r2SCAN+rVV10 run on GaLaGeH (space group P3m1, no. 156) finished: cell volume per atom = 18 A^3/atom
DFT (r2SCAN) run on magnesium zinc oxide (Mg4ZnO5) (space group I4/m, no. 87), temperature: 300 finished: lattice thermal conductivity along the c axis at 300 K (BTE, r2SCAN) = 18.69 W/m-K